DFT results

## tetragonal PtCoCaSi2 (space group I-4m2)
WC results
DOS within ~0.2 eV of E_F: 0.504 states/eV per atom
spin polarisation near the Fermi level: 13.67 %
largest single-site spin moment (m_max): 0.554 μB

## monoclinic SnVS2Se2 (space group C2/m)
rev-vdW-DF2 results
formation enthalpy: -0.6 eV atom⁻¹